Simulation summary

gaseous TaF4(NHtBu), name: (tert-butylamido)tetrafluorotantalum / ωB97M-V//ωB97X-D3(BJ) (remark: the ion is at best metastable) / cation relaxation energy (E_relaxed − E_neutral geometry) -0.96 eV
gaseous Ru(dmbd)(CO)3, name: tricarbonyl(2,3-dimethylbutadiene)ruthenium / ωB97M-V//ωB97X-D3(BJ) / cation relaxation energy (E_relaxed − E_neutral geometry) -0.74 eV
gaseous SiF4(PMe3), name: tetrafluoro(trimethylphosphine)silicon / ωB97M-V//ωB97X-D3(BJ) / E_cation(relaxed, weakly bound fragments) − E_cation(neutral geometry) -2.07 eV
gaseous HfH2F2, name: difluorodihydridohafnium / ωB97M-V//ωB97X-D3(BJ) / ΔE_relax (cation, neutral geometry → rearranged cation geometry) -2.02 eV / ΔE for anion relaxation from the neutral equilibrium structure -0.13 eV
gaseous Nb(NtBu)H, name: (tert-butylimido)hydridoniobium / ωB97M-V//ωB97X-D3(BJ) / cation relaxation energy (E_relaxed − E_neutral geometry) -0.11 eV
gaseous WO(NMe2)2, name: bis(dimethylamido)oxotungsten / ωB97M-V//ωB97X-D3(BJ) / cation relaxation energy (E_relaxed − E_neutral geometry) -0.08 eV
gaseous SbClBr2, name: dibromochloroantimony / ωB97M-V//ωB97X-D3(BJ) / cation relaxation energy (E_relaxed − E_neutral geometry) -0.23 eV / ΔE for anion relaxation from the neutral equilibrium structure -1.55 eV
gaseous GeEtCl2, name: dichloro(ethyl)germanium / ωB97M-V//ωB97X-D3(BJ) / cation relaxation energy (E_relaxed − E_neutral geometry) -1.07 eV / ΔE for anion relaxation from the neutral equilibrium structure -0.85 eV
gaseous SiH2(NHtBu)2, name: bis(tert-butylamino)silane (BTBAS) / ωB97M-V//ωB97X-D3(BJ) / cation relaxation energy (E_relaxed − E_neutral geometry) -0.42 eV
gaseous NiHF, name: fluorohydridonickel / ωB97M-V//ωB97X-D3(BJ) (remark: not a one-electron transition, so may not be a spectrum's first strong band) / ΔE_relax (cation, neutral geometry → rearranged cation geometry) -3.85 eV
gaseous MoCl4(NEtMe), name: tetrachloro(ethylmethylamido)molybdenum / ωB97M-V//ωB97X-D3(BJ) (remark: the ion is at best metastable) / cation relaxation energy (E_relaxed − E_neutral geometry) -0.10 eV
gaseous BH(AsH3), name: (arsine)hydridoboron / ωB97M-V//ωB97X-D3(BJ) (remark: a ground state's spin is unsure; a species has a lower, rearranged form; the neutral has a lower form) / ΔE_relax (cation, neutral geometry → rearranged cation geometry) -0.91 eV / anion energy change on relaxation from the neutral geometry (with rearrangement) -3.61 eV
gaseous Hf(NH2)4, name: tetraamidohafnium / ωB97M-V//ωB97X-D3(BJ) / cation relaxation energy (E_relaxed − E_neutral geometry) -0.78 eV
gaseous MoCpBr2, name: dibromo(cyclopentadienyl)molybdenum / ωB97M-V//ωB97X-D3(BJ) / cation relaxation energy (E_relaxed − E_neutral geometry) -0.30 eV / ΔE for anion relaxation from the neutral equilibrium structure -0.13 eV
gaseous Rh(cod), name: (1,5-cyclooctadiene)rhodium / ωB97M-V//ωB97X-D3(BJ) / cation relaxation energy (E_relaxed − E_neutral geometry) -0.12 eV
gaseous RuOCl4, name: tetrachlorooxoruthenium / ωB97M-V//ωB97X-D3(BJ) / ΔE_relax (cation, neutral geometry → rearranged cation geometry) -0.76 eV / ΔE for anion relaxation from the neutral equilibrium structure -0.70 eV